DFT results

formula  method  remark  ρ [g/cm3]  Young's modulus [GPa]  mean number of nearest neighbours around a cation  mean bond distance [Å]  formation energy relative to the pure elements [eV per atom]
glassy Mg0.27Sn0.25Zn0.25Al0.23O1.365  r2SCAN+rVV10  a learned potential made the glass  4.828  119  4.87  1.985  -2.33